Computed values

r2SCAN with semicore states predicts that a Ga atom (bonded to 5 O at 1.87 to 2.14 Å) in reduced-density amorphous InGaZnO4 (ρ = 5.53 g cm⁻³) (defect-free, melt-quenched sample 7) (remark: such values missed their lab check; a learned potential made the glass) has a ⁷¹Ga quadrupole coupling constant (C_Q) of -20.5 MHz.